Calculations on the etch step (*Si)2(*SiH)SiF + HF(g) → (*Si)2SiF2 + *SiH2 (HF breaking the Si-Si dimer bond; biaxially strained by +2%) on (2×1)-reconstructed Si(100) surface with each dimer atom capped by a single H (A_cell = 1.23 nm²) with r2SCAN+rVV10 (remark: this method missed its lab check on barriers) yield a ΔE‡ relative to the adsorbed reactants of 1.46 eV, a relative TS energy (separated reactants = 0) of 1.06 eV and a reverse activation energy of 2.71 eV.

With HSE06-D3(BJ)//r2SCAN+rVV10, we obtain for the reaction OH* + aniline → NHPh* + H2O on α-cristobalite SiO2(101) with 4.9 single silanols per nm² (1.63 nm² cell) (remark: r2SCAN+rVV10 missed its lab check on barriers) a transition-state energy relative to the adsorbed state of 1.73 eV and an ETS − E(separated reactants) of 0.81 eV.